According to PBE+D3(BJ), ordered GaTe0.5Se0.5 (#160) has a formation energy of -0.41 eV/atom.